Calculated properties

At the HSEsol level, a (010) slab of Cd1 Cu2 Se3 Si1 Te1 in Cm, No. 8 (thickness t = 4.1 Å) shows an ionization potential of 6.01 eV.

According to r2SCAN+rVV10, a 2D sheet of As1 P3 (remark: doubtful) has an ionization potential of 6.03 eV.

According to DFT-HSE06, a (100) slab of Cr1 Li2 Na1 O4 in I-42m, No. 121 (thickness t = 5.0 Å) has an ionization potential of 5.85 eV.

According to SOGGA, a sheet of CrCl3 has an ionization potential of 6.34 eV.

According to r2SCAN+SOC, a (0001) slab of Ca3 In1 N3 in P6_3/m, No. 176 (thickness t = 12.5 Å) has an ionization potential of 4.07 eV.

At the HISS level, a (101) slab of Br4 Cl2 Mn1 Tl2 in I4/mmm, No. 139 (thickness t = 5.7 Å) shows an ionization potential of 7.69 eV.

At the BEEF-vdW level, a (010) thin film of ordered Hg0.75Zn0.25S (ca. 8 Å thick, in the ordered crystal's own setting) shows an ionization potential of 5.98 eV.

At the HISS level, a (11-20) slab of Ba1 F6 Os1 in R-3, No. 148 (thickness t = 11.2 Å) shows an ionization potential of 7.62 eV.

According to DFT-r2SCAN, a (001) slab of scheelite-type EuMoO4 (thickness t = 8.6 Å) has an ionization potential of 3.77 eV.

At the MVS level, a (11-20) slab of H1 Rb1 S1 in R3m, No. 160 (thickness t = 12.9 Å) shows an ionization potential of 4.94 eV.

According to BEEF-vdW, a (110) slab of Hf1 O3 Pb1 in C2/m, No. 12 (thickness t = 14.9 Å) has an ionization potential of 5.21 eV.

According to TASK, the point defect P_Si in a sheet of C1 Si1 (6.25% P doping) has an ionization potential of 2.86 eV.

At the r2SCAN+SOC level, a (100) slab of Fr1 H2 Na1 in P4/nmm, No. 129 (thickness t = 13.5 Å) shows an ionization potential of 3.82 eV.

At the DFT-r2SCAN level, a (100) slab of Ba1 Ca1 Pb1 in P4/nmm, No. 129 (thickness t = 10.5 Å) shows an ionization potential of 2.64 eV.

According to DFT-r2SCAN, a (111) slab of Ba2 H6 Os1 in Fm-3m, No. 225 (thickness t = 13.8 Å) has an ionization potential of 2.65 eV.

According to mBEEF, a 2D sheet of S1 Se1 Sn1 in C2/c, No. 15 (1 layer thick) has an ionization potential of 6.82 eV.

According to mBEEF, the (010) surface of CoPTe in P21/c (11.5 Å film) has an ionization potential of 5.05 eV.

At the DFT-HSE06 level, a (100) slab of Ag2 Se3 Si1 in Cmc2_1, No. 36 (thickness t = 12.0 Å) shows an ionization potential of 6.00 eV.

At the r2SCAN-L level, a (010) slab of Ge1 Se1 Sn1 Te1 in R3m, No. 160 (thickness t = 10.4 Å) shows an ionization potential of 4.50 eV.

At the DFT (LDA) level, the (110) surface of CsLiPbSe2 in C2/m (8.6 Å film) shows an ionization potential of 3.97 eV.

At the DFT-PBEsol level, a (010) slab of O3 Ti1 Zn1 in Cmc2_1, No. 36 (thickness t = 20.5 Å) shows an ionization potential of 6.37 eV.

According to DFT-PBEsol, a (010) slab of LiC2HO2 in P-1, No. 2 (thickness t = 9.4 Å) has an ionization potential of 6.31 eV.

According to WC, a (100) slab of ordered Mg0.4Cd0.6S in I-4m2, No. 119 (thickness t = 4.1 Å) has an ionization potential of 6.13 eV.

At the DFT-PBEsol level, a (11-20) slab of Ca1 Cu2 P2 Sr1 in P-3m1, No. 164 (thickness t = 4.0 Å) shows an ionization potential of 3.54 eV.

At the DFT-r2SCAN level, a (100) slab of Cd2 Cu1 In1 S4 in I-42m, No. 121 (thickness t = 11.3 Å) shows an ionization potential of 5.07 eV.

According to MS2, a (10-10) slab of Cd2 Mg1 Se3 in P-3m1, No. 164 (thickness t = 10.3 Å) has an ionization potential of 5.06 eV.

At the DFT-HSE06 level, a (11-20) slab of Br3 Li1 Sn1 in R3c, No. 161 (thickness t = 3.6 Å) shows an ionization potential of 7.03 eV.

According to r2SCAN+D3(BJ)+SOC, a 2D sheet of Pt3 S2 Se6 Sn1 in Pm, No. 6 (2 ML) (remark: doubtful) has an ionization potential of 5.89 eV.

At the DFT-PBEsol level, a (010) slab of Ac1 C1 F1 N2 in P2_1/m, No. 11 (thickness t = 6.2 Å) shows an ionization potential of 4.85 eV.

At the BEEF-vdW level, a 2D sheet of F2 O1 V1 in Imm2, No. 44 (3 ML) shows an ionization potential of 7.17 eV.

According to DFT-r2SCAN, a (010) slab of Au1 In1 Te3 Zr1 in P2_1/m, No. 11 (thickness t = 8.1 Å) has an ionization potential of 5.13 eV.

At the HSEsol level, a (11-20) slab of Na2 P2 Th1 in P-3m1, No. 164 (thickness t = 10.9 Å) shows an ionization potential of 4.11 eV.